{"formula": "kesterite Cu₂ZnGeTe₄", "xc": "OFR2", "remark": "doubtful: it includes the strain energy of another functional's geometry", "E_f [eV atom⁻¹]": -0.2}